Computed values

## orthorhombic Br4Ca2Cl3Cs3 (space group No. 71)
HSE results
calculated band gap: 6.0 eV

## orthorhombic O7Sr3TaTi (space group No. 44)
HSE results
calculated band gap: 0.0 eV

## tetragonal Au4CuSr2Zn3 (space group No. 115)
r²SCAN results
calculated band gap: 0.0 eV

## cubic CrLaO3 (space group No. 221)
HSE results
calculated band gap: 3.5 eV
expt.: CrLaO3 (Pnma): band gap = 3.21 eV (powder)